compound  system  method  remark  result
OH-terminated amorphous Al2O3 (7.2 OH nm⁻²)  surface Al atom (bonded to 5 O, and to I of the adsorbate; 2.0 Å below the adsorbate-free surface's top heavy atom) beside intact adsorbed HfI4, 0.90 nm⁻² coverage  PBEsol ΔSCF on r²SCAN+rVV10 geometries  its lab check passed, but had no case like this; one small patch, and a learned potential made the glass; the surface is metastable, as it has a lower form; its calibration, in a metal, may not carry over; a bond of the surface opens  core-level Al 2p3/2 binding energy (from the vacuum level of the adsorbate-free surface, calibrated to one measured line) 79.28 eV
bare (10-10) face of AlN  surface Al atom (bonded to 3 N, and to C of the adsorbate; 0.1 Å above the adsorbate-free surface's top heavy atom) beside intact adsorbed GaMe3, 1.08 nm⁻² coverage  r²SCAN ΔSCF on r²SCAN+rVV10 geometries  its lab check passed, but had no case like this; partly dissociated, with a bond stretched by over 18%; its calibration, in a metal, may not carry over; at best metastable, as a reacted form is lower  core-level Al 2p3/2 binding energy (from the vacuum level of the adsorbate-free surface, calibrated to one measured line) 77.56 eV
bare (110) face of RuAl  surface Al atom (bonded to 6 Ru and 4 Al, and to C of the adsorbate; level with the adsorbate-free surface's top heavy atom) beside intact adsorbed CH2, 1.00 nm⁻² coverage  PBEsol ΔSCF on r²SCAN+rVV10 geometries  its lab check passed, but had no case like this; its calibration, in a metal, may not carry over  core-level Al 2p3/2 binding energy (from the Fermi level, calibrated to one measured line) 72.25 eV
bare (110) face of NiAl  surface Al atom (bonded to 6 Ni and 2 Al, and to N of the adsorbate; 0.2 Å above the adsorbate-free surface's top heavy atom) beside intact adsorbed N2H4, 1.08 nm⁻² coverage  RPBE ΔSCF on r²SCAN+rVV10 geometries  its lab check passed, but had no case like this; its calibration, in a metal, may not carry over  core-level Al 2p3/2 binding energy (from the Fermi level, calibrated to one measured line) 72.72 eV
α-cristobalite SiO2(101) surface with 2.4 OSi(CH3)3 and 2.4 OH groups per nm²  Al atom (bonded to O and 2 C, and to O of the surface) of intact adsorbed AlMe2(OiPr), 0.61 nm⁻² coverage  PBEsol ΔSCF on r²SCAN+rVV10 geometries  its lab check passed, but had no case like this; one of several forms of this termination; its calibration, in a metal, may not carry over  core-level Al 2p3/2 binding energy (from the vacuum level of the adsorbate-free surface, calibrated to one measured line) 77.43 eV
bare Al(111)  surface Al atom (bonded to 9 Al, and to Cl of the adsorbate; 0.3 Å above the adsorbate-free surface's top heavy atom) beside intact adsorbed AlMe2Cl, coverage 0.91 per nm²  r²SCAN ΔSCF on r²SCAN+rVV10 geometries  its lab check passed, but had no case like this  core-level Al 2p3/2 binding energy (from the Fermi level, calibrated to one measured line) 73.12 eV; core-level Al 2p3/2 binding-energy shift (relative to the substrate's own line) 0.47 eV; initial-state part of the Al 2p3/2 shift (relative to the substrate's own line) 0.51 eV; final-state (screening) part of the Al 2p3/2 shift (relative to the substrate's own line) -0.04 eV